Computed values

Compound & System & Method & Remark & ¹⁷O QCC (C_Q) [MHz] \\
\hline
amorphous In-Ga mixed oxide with a molar In-to-Ga ratio of 1:5 & O atom (bonded to 3 Ga at 1.82 to 1.96 Å), defect-free, quenched sample 3 & LAK on r²SCAN geometries & such values missed their lab check; a learned potential made the glass & 4.59 \\